Computed values

With r²SCAN+D4, we obtain for Sb2Po2Se (space group Pnma) a density of 7.15 g cm⁻³ and an energy above the convex hull of competing phases of 59 meV per atom.
With r2SCAN meta-GGA, we obtain for V6AsP (space group F4_132) a density of 6.79 g cm⁻³, an energy above the convex hull of competing phases of 10 meV per atom, an atomization energy per atom of 4.91 eV per atom and a density of states at the Fermi energy of 0.41 per eV per atom.
Calculations on Cu2BaO3 (space group I4_1/amd) with r²SCAN+U yield a density of 6.01 g cm⁻³ and an energy above the convex hull of competing phases of 36 meV per atom.
Calculations on Zn2Sb2S5 (space group C2/c) with r²SCAN+rVV10 yield a density of 4.42 g cm⁻³, an energy above the convex hull of competing phases of 65 meV per atom and an atomization energy per atom of 3.25 eV per atom.
With r2SCAN meta-GGA, we obtain for Ga2SrGe2O8 (space group P2_1/c) a density of 4.33 g cm⁻³, an energy above the convex hull of competing phases of -13 meV per atom and an atomization energy per atom of 5.13 eV per atom.
With r²SCAN+U, we obtain for VAlFeO5 (space group C2/c) a density of 3.82 g cm⁻³ and an energy above the convex hull of competing phases of 141 meV per atom.
With r²SCAN+U+rVV10, we obtain for SnCo2NiO6 (space group P-1) a density of 6.18 g cm⁻³, an energy above the convex hull of competing phases of 122 meV per atom and a density of states at the Fermi energy of 0.09 per eV per atom.
Calculations on Co3ScGe3 (space group Pnma) with r2SCAN meta-GGA yield a density of 7.53 g cm⁻³, an atomization energy per atom of 4.57 eV per atom and a density of states at the Fermi energy of 0.428 per eV per atom.
Calculations on Mn11V3Nb4 (space group P-3m1) with DFT (PBEsol) yield a density of 8.36 g cm⁻³, an energy above the convex hull of competing phases of 89 meV per atom and a density of states at the Fermi energy of 1.84 per eV per atom.
With r²SCAN+U, we obtain for Cs4Mn3AsF15 (space group Pmmn) a density of 4.03 g cm⁻³ and an energy above the convex hull of competing phases of 49 meV per atom.
Calculations on Pd2SnRuTe6 (space group P2/m) with r²SCAN+rVV10 yield a density of 8.07 g cm⁻³, an energy above the convex hull of competing phases of 27 meV per atom, an atomization energy per atom of 3.76 eV per atom and a density of states at the Fermi energy of 0.32 per eV per atom.
With r2SCAN meta-GGA, we obtain for ZrIn2SrN4 (space group R3m) a density of 6.39 g cm⁻³, an energy above the convex hull of competing phases of 36 meV per atom, an atomization energy per atom of 4.73 eV per atom and a density of states at the Fermi energy of 0.02 per eV per atom.
Calculations on HfInPSe6 (space group P-1) with r²SCAN+rVV10 yield a density of 5.49 g cm⁻³, an energy above the convex hull of competing phases of 48 meV per atom and an atomization energy per atom of 3.95 eV per atom.
With r2SCAN meta-GGA, we obtain for LiSi3N4 (space group Cmc2_1) a density of 2.91 g cm⁻³, an energy above the convex hull of competing phases of 58 meV per atom and an atomization energy per atom of 5.56 eV per atom.
With r2SCAN meta-GGA, we obtain for VGd (space group P-3m1) a density of 6.81 g cm⁻³, an energy above the convex hull of competing phases of 112 meV per atom, an atomization energy per atom of 4.23 eV per atom and a density of states at the Fermi energy of 0.80 per eV per atom.
Calculations on L12 Pt3V with DFT-LDA yield a density of 18.62 g cm⁻³ and a density of states at the Fermi energy of 1.07 per eV per atom.